Calculated properties

Mn3 Na2 O6 Si1 (space group P3̄1m)
functional: r2SCAN+U
magnetization allowing for noncollinear spins: 0.00 T
net magnetisation per magnetic atom with non-collinear spins allowed: 0.00 Bohr magnetons

Fe6 In4 Mn1 O18 Ti1 (space group P2₁2₁2)
functional: r2SCAN+U
magnetization allowing for noncollinear spins: 0.09 T
EFM − E_min (minimum over collinear and non-collinear orders): 195 meV per magnetic atom

Fe4Mo3O14 (space group P42/mnm)
functional: r2SCAN+U
magnetization allowing for noncollinear spins: 0.24 T
EFM − E_min (minimum over collinear and non-collinear orders): 174 meV per magnetic atom

iron scandium aluminum oxide FeSc₂AlO₆ (space group P6̄m2)
functional: r2SCAN+U
magnetization allowing for noncollinear spins: 0.00 T
net magnetisation per magnetic atom with non-collinear spins allowed: 0.00 Bohr magnetons

zinc manganese oxide ZnMn₃O₄ (space group I4̄2m)
functional: r2SCAN+U
magnetization allowing for noncollinear spins: 0.00 T
net magnetisation per magnetic atom with non-collinear spins allowed: 0.00 Bohr magnetons

BaCuO2 (space group P6/mmm)
functional: r2SCAN+U
magnetization allowing for noncollinear spins: 0.00 T
net magnetisation per magnetic atom with non-collinear spins allowed: 0.00 Bohr magnetons

KFeO2 (space group Pna21)
functional: r2SCAN+U
magnetization allowing for noncollinear spins: 0.00 T
EFM − E_min (minimum over collinear and non-collinear orders): 300 meV per magnetic atom

magnesium titanium oxide MgTi₃O₄ (space group Pm3̄m)
functional: r2SCAN+U
magnetization allowing for noncollinear spins: 0.00 T
net magnetisation per magnetic atom with non-collinear spins allowed: 0.00 Bohr magnetons